{"compound": "(110) ZrSi2 surface", "space_group": "No. 70", "system": "film thickness 11.0 Å", "method": "DFT-r2SCAN", "electronic DOS in a window of about ±0.2 eV centered on the Fermi energy [states/eV per atom]": 0.390}
{"compound": "(10-10) MoTiN2 surface", "space_group": "No. 164", "system": "film thickness 9.8 Å", "method": "DFT-PBE", "remark": "doubtful: it includes the strain energy of another functional's geometry", "surface energy per unit area [J m⁻²]": 2.04}